DFT results

derived from HSE06, and from the study of self-trapping (r2SCAN, with the carrier's self-interaction removed), with any spin-orbit correction gives Zn2HfO4 in C2/m a calculated band gap, with any spin-orbit shift, less the depth of the self-trapped hole's level of 3.28 eV.